According to HSE06 hybrid DFT, IrTaO4 (I41md) has a mean electron mass of 2.21 electron masses.
At the GGA-PBEsol level, GaB4As3PSb (P1) (remark: doubtful) shows a mean electron mass of 0.30 electron masses.
At the GGA-PBEsol level, ZnTa2O6 (P4_2/mnm) shows a mean electron mass of 0.91 electron masses.
According to GGA-PBEsol, MgBiS2Br (C2/m) has a mean electron mass of 0.40 electron masses.